monoclinic Ga2PAs (Pm), -1.2% biaxial strain parallel to (010) / GW (G0W0 from PBE) / theoretical VBM–CBM gap 1.58 eV [experiment: unstrained GaP0.5As0.5 (alloy, F-43m): band gap 2.05 eV]
tetragonal Na2Pb2Cl3I3 (P-4m2), at 0.5 gigapascals / PBE / theoretical VBM–CBM gap 1.89 eV
tetragonal LaAlSc2O6 (P4/mmm) / PBEsol / theoretical VBM–CBM gap 0.00 eV
trigonal Be2Zn2S3Se (P3m1) / SCAN / volume per atom 17.7 Å³/atom
rhombohedral Ag3Au3Sn2 (R3m) / PBEsol / density of states N(E) averaged over approximately EF ± 0.2 eV 0.272 states/eV per atom
orthorhombic Ga2AlInAs3Sb (Pmm2), -1.5% biaxial strain parallel to (010) / PBEsol / density of states N(E) averaged over approximately EF ± 0.2 eV 0.018 states/eV per atom / strain energy per atom 4.624 meV/atom / mean in-plane stress σ∥ (positive = tensile) -1.916 GPa
cubic Rb2DyCuCl6 (Fm-3m) / r2SCAN / net spin moment 0.50 Bohr magnetons per atom
SnSiGe2 (Pm), +1.5% biaxial strain in the (100) plane / GFN1-xTB (tight binding) / volume per atom 25.8 Å³/atom